Calculations on the Ca-C pair (CaAl–CN) in aluminium nitride (AlN) (minimum-energy configuration at every charge state) with HSE (remark: its two charges lie on unlike sites or axes; not checked against measurements) yield a (0/-1) charge transition level above the VBM at -1.5% hydrostatic volume change of 1.397 eV, a (0/-1) charge transition level above the VBM at +1.5% hydrostatic volume change of 1.342 eV, a thermodynamic transition level ε(0/-1) relative to the valence band maximum under -2% biaxial strain in the (001) plane of 1.824 eV, a thermodynamic transition level ε(0/-1) relative to the valence band maximum under +2% biaxial strain in the (001) plane of 0.976 eV, a (0/-1) charge transition level above the VBM at -1% strain under uniaxial stress along [100], most favorable defect orientation of 1.469 eV and a (0/-1) charge transition level above the VBM at +1% strain under uniaxial stress along [100], most favorable defect orientation of 1.323 eV.
Calculations on the Mg-Fe pair (MgGa–FeGa) in gallium mononitride (GaN) (minimum-energy configuration at every charge state) with HSE (remark: not checked against measurements) yield a (0/-1) charge transition level above the VBM at -1.5% hydrostatic volume change of 0.613 eV, a (0/-1) charge transition level above the VBM at +1.5% hydrostatic volume change of 0.569 eV, a thermodynamic transition level ε(0/-1) relative to the valence band maximum under -2% biaxial strain in the (001) plane of 0.582 eV, a thermodynamic transition level ε(0/-1) relative to the valence band maximum under +2% biaxial strain in the (001) plane of 0.528 eV, a (0/-1) charge transition level above the VBM at -1% strain under uniaxial stress along [100], most favorable defect orientation of 0.556 eV and a (0/-1) charge transition level above the VBM at +1% strain under uniaxial stress along [100], most favorable defect orientation of 0.578 eV.